Calculated properties

Cu substituted at the Nb position in non-crystalline NbN, site average by r2SCAN (remark: not checked against measurements; a learned potential made the glass; some hops differ from the host atom's; some hops end in hardly any well; only 2 sites gave a value; sites were chosen for an easy hop of the host's atom) => ΔE<sub>a</sub> vs Nb self-diffusion, vacancy hop (barrier difference − binding) -2.18 eV
Mo substituted at the Nb position in non-crystalline Ni<sub>60</sub>Nb<sub>40</sub>, site average by PBEsol on r2SCAN geometries (remark: the same calculation in r2SCAN missed its lab check; a learned potential made the glass; some hops differ from the host atom's; only 2 sites gave a value; sites were chosen for an easy hop of the host's atom) => ΔE<sub>a</sub> vs Nb self-diffusion, vacancy hop (barrier difference − binding) 0.52 eV
W substituted at the Nb position in non-crystalline Ni<sub>60</sub>Nb<sub>40</sub>, site average by r2SCAN (remark: this method missed its lab check; a learned potential made the glass; only 2 sites gave a value; sites were chosen for an easy hop of the host's atom) => ΔE<sub>a</sub> vs Nb self-diffusion, vacancy hop (barrier difference − binding) 0.61 eV